- Cd7HgS2Se6 (P3m1), neutral Cd vacancy (site 2 of 3), 32-atom cell, from the pure elements: WC (remark: doubtful: it includes the strain energy of another functional's geometry) defect formation energy 3.42 eV
- In2Al4P5Sb (Cm), neutral H interstitial, 36-atom cell, from the pure elements: r2SCAN meta-GGA defect formation energy 2.00 eV
- TaNb2WSe8 (Pmm2), neutral Ta interstitial, 24-atom cell, from the pure elements: HSE06+D3(BJ) (remark: doubtful: it includes the strain energy of another functional's geometry) defect formation energy -1.14 eV
- LiCl2 (P-1), neutral Cl vacancy (1-fold site), 24-atom cell, Li-rich: WC (remark: doubtful: it includes the strain energy of another functional's geometry) defect formation energy -0.85 eV
- CdSnSiO5 (C2/c), neutral Si-on-Sn antisite, 48-atom cell, from the pure elements: r2SCAN+rVV10 defect formation energy -2.30 eV
- ordered In₀.₃₇₅Ga₀.₆₂₅N (#8), neutral H at an interstitial site (Hᵢ), supercell size: 32 atoms, reference: pure elements: HSE06 hybrid DFT (remark: doubtful: it includes the strain energy of another functional's geometry) defect formation energy 2.02 eV
- ordered PtS₀.₈SeTe₀.₂ (#156), neutral Pt monovacancy (V_Pt) (site 4 of 5), supercell size: 45 atoms, reference: pure elements: rVV10 defect formation energy 2.71 eV
- ScAu₄Zn₂Al (#166), neutral Al on the Sc site (Al_Sc), supercell size: 32 atoms, reference: pure elements: r2SCAN meta-GGA defect formation energy 1.89 eV
- Cd4STe3 (R3m), neutral Te vacancy (site 1 of 3), 32-atom cell, from the pure elements: r2SCAN meta-GGA defect formation energy 2.95 eV
- rhombohedral ScF₃ (#167), neutral F monovacancy (V_F), fluorine-rich, 32 atoms/cell: r2SCAN meta-GGA (remark: doubtful: it includes the strain energy of another functional's geometry) defect formation energy 6.84 eV
- Sc₂Br₂Cl (#12), neutral Br monovacancy (V_Br) (3-fold site), supercell size: 30 atoms, reference: pure elements: r2SCAN+D3(BJ) defect formation energy 4.11 eV
- ordered In₀.₅Ga₀.₃₇₅Al₀.₁₂₅P (#6), neutral In monovacancy (V_In) (site 1 of 4), supercell size: 32 atoms, reference: pure elements: PET-OMat-S (machine-learned potential) defect formation energy 3.72 eV
- Y₂Ni₃IrGe₄ (#115), neutral Ge on the Ni site (Ge_Ni) (4-fold site), supercell size: 30 atoms, reference: pure elements: r2SCAN meta-GGA defect formation energy 1.44 eV
- Y₆GaTe₅ (#12), neutral Y monovacancy (V_Y) (site 1 of 2), supercell size: 36 atoms, reference: pure elements: r2SCAN meta-GGA defect formation energy 1.53 eV
- RbBe₄As₃ (#123), neutral Be monovacancy (V_Be), supercell size: 32 atoms, reference: pure elements: OFR2 (remark: doubtful: it includes the strain energy of another functional's geometry) defect formation energy 1.01 eV
- VW2CN2 (P-6m2), neutral V vacancy, 24-atom cell, from the pure elements: BLYP (remark: doubtful: it includes the strain energy of another functional's geometry) defect formation energy 1.84 eV
- CdGa₄Bi₄S (#8), neutral Bi monovacancy (V_Bi) (site 4 of 4), supercell size: 30 atoms, reference: pure elements: GGA-PBEsol (remark: doubtful) defect formation energy 2.01 eV
- Pb4S3Te (Amm2), neutral Te vacancy, 32-atom cell, from the pure elements: HSE06 hybrid DFT (remark: doubtful: it includes the strain energy of another functional's geometry) defect formation energy 2.02 eV
- ordered Ba₀.₂₅Sr₀.₇₅S (#123), neutral S monovacancy (V_S) (next to 6 Sr), supercell size: 32 atoms, reference: pure elements: r2SCAN+rVV10 defect formation energy 5.53 eV
- La4SbN2 (P21/m), neutral La vacancy (16-fold site), 28-atom cell, from the pure elements: HSE06 hybrid DFT (remark: doubtful: it includes the strain energy of another functional's geometry) defect formation energy 2.11 eV
- RuCu₃S₄ (#121), neutral Cu on the Ru site (Cu_Ru), supercell size: 32 atoms, reference: pure elements: DFT-LDA (remark: doubtful: it includes the strain energy of another functional's geometry) defect formation energy 0.57 eV
- GeSi₁₃ (#1), neutral Si monovacancy (V_Si) (site 3 of 7), germanium-rich, 42 atoms/cell: HSE06 hybrid DFT (remark: doubtful: it includes the strain energy of another functional's geometry) defect formation energy 4.26 eV
- ordered Mg₀.₂Cd₀.₂Zn₀.₆O (#8), neutral Cd on the Zn site (Cd_Zn) (site 3 of 3), supercell size: 30 atoms, reference: pure elements: GGA-PBEsol defect formation energy 1.09 eV
- HfPd₉Bi₂ (#123), neutral N at an interstitial site (Nᵢ), supercell size: 24 atoms, reference: pure elements: PET-MAD-S 1.6 (machine-learned potential) defect formation energy 1.06 eV
- GeSi₇C₇Sn (#8), neutral C monovacancy (V_C) (site 5 of 7), supercell size: 48 atoms, reference: pure elements: PET-OMAD-S (machine-learned potential) defect formation energy 2.16 eV
- HfPtNiZn (#216), neutral Pt on the Hf site (Pt_Hf), supercell size: 32 atoms, reference: pure elements: r2SCAN+SOC defect formation energy 1.77 eV
- Sc₁₀Ga₃Bi₃ (#189), neutral Bi interstitial (Biᵢ), supercell size: 32 atoms, reference: pure elements: SOGGA (remark: doubtful: it includes the strain energy of another functional's geometry) defect formation energy -0.89 eV
- In₄Sb₃Se (#121), neutral In on the Se site (In_Se), supercell size: 32 atoms, reference: pure elements: GGA-PBEsol defect formation energy 0.46 eV
- FrInO₂ (#122), neutral O monovacancy (V_O), supercell size: 32 atoms, reference: pure elements: r2SCAN+D3(BJ) (remark: doubtful: it includes the strain energy of another functional's geometry) defect formation energy 3.27 eV
- BaRh₂B₂ (#139), neutral Ba monovacancy (V_Ba), supercell size: 25 atoms, reference: pure elements: r2SCAN meta-GGA defect formation energy 2.77 eV
- Mg₂RhGa (#194), neutral Rh on the Mg site (Rh_Mg), supercell size: 32 atoms, reference: pure elements: GGA-PBEsol defect formation energy -0.39 eV
- HfSn₂SiO₈ (#71), neutral Li at an interstitial site (Liᵢ), supercell size: 24 atoms, reference: pure elements: GGA-PBEsol defect formation energy 2.62 eV